First-principles data

interstitial H near the pseudomorphic Al₀.₅Ga₀.₅N/GaN(0001) interface, 5.3 Å from interface 1 on the GaN side, Ga-polar GaN(0001)/Al₀.₅Ga₀.₅N, bound to 1 N in the +1 charge state and 3 Ga in the -1 state
functional: DFT-HSE06
remark: one site in one model; this method missed its lab check
isotropic hyperfine coupling constant A_iso of the 1H nucleus with the most spin density, charge state 0: 1200.1 MHz

hydrogen interstitial (H_i) in the vicinity of the monolayer WSe₂/a-HfO₂ interface, depth 0.3 Å in 1L-WSe₂ (from interface 1), 1 O neighbours at q = +1, 1 Hf neighbours at q = -1
functional: HSE06+D3(BJ)
remark: one site in one model; this method missed its lab check
isotropic hyperfine coupling constant A_iso of the 1H nucleus with the most spin density, charge state 0: 560.0 MHz

H interstitial near the amorphous Al₂O₃/amorphous SiO₂ interface, depth of 0.7 Å in amorphous SiO₂ from interface 1, 1 O neighbor(s) in charge state +1, 2 Al neighbor(s) in charge state -1
functional: DFT-HSE06
remark: one site in one model; this method missed its lab check
isotropic hyperfine coupling constant A_iso of the 1H nucleus with the most spin density, charge state 0: 1408.6 MHz